Calculated properties

According to r2SCAN+rVV10, Br2 Pd1 Se6 (space group P1̄) has an E_hull of 4 meV per atom, a cohesive energy per atom of 2.79 eV per atom and a density of 5.11 g/cm3.
At the DFT (r2SCAN) level, Bi2 Cl1 Gd1 O4 (space group P4/mmm) shows an E_hull of 0.0 meV per atom, a cohesive energy per atom of 4.85 eV per atom, a density of 8.23 g/cm3 and a DFT+SOC formation energy of -2.082 eV per atom.
According to DFT (r2SCAN), zinc-blende AlN has an E_hull of 24 meV per atom, a cohesive energy per atom of 5.80 eV per atom and a density of 3.26 g/cm3. As measured, AlN (phase not stated) has a density of 3.26 g/cm³ (298 K, hexagonal). As measured, AlN (wurtzite, P63mc) has a cohesive energy of 5.8 eV per atom.
At the r2SCAN+rVV10 level, CsAg5Te3 (space group P42/mnm) shows an E_hull of 0.0 meV per atom, a cohesive energy per atom of 3.03 eV per atom, a density of 7.21 g/cm3 and a DFT+SOC formation energy of -0.345 eV per atom.
At the DFT (r2SCAN) level, O5 Sr2 W1 (space group C2/c) shows an E_hull of 64 meV per atom, a cohesive energy per atom of 6.13 eV per atom, a density of 6.22 g/cm3 and a DFT+SOC formation energy of -2.899 eV per atom.
At the r2SCAN+rVV10 level, 2H-PbI2 (space group P-3m1) shows an E_hull of 0.0 meV per atom, a cohesive energy per atom of 2.74 eV per atom, a density of 6.03 g/cm3 and a DFT+SOC formation energy of -0.645 eV per atom. In the lab, PbI2 (P-3m1) shows a cohesive energy of 139.7 kcal/mol, or 2.019 eV per atom, a density of 6160 kg/m³, or 6.16 g/cm³ (hexagonal, 298 K) and a formation enthalpy of -175.48 kJ/mol (298 K).
At the DFT (r2SCAN) level, ZrSnF6 (space group Fm-3m) shows an E_hull of 82 meV per atom, a cohesive energy per atom of 5.13 eV per atom, a density of 3.13 g/cm3 and a DFT+SOC formation energy of -3.347 eV per atom. Experiment gives ZrSnF6 (phase not stated) a density of 4.21 g/cm³ (298 K).
At the DFT (r2SCAN) level, Cd1 Mg2 O3 (space group Cc) shows an E_hull of 126 meV per atom, a cohesive energy per atom of 4.44 eV per atom and a density of 4.40 g/cm3.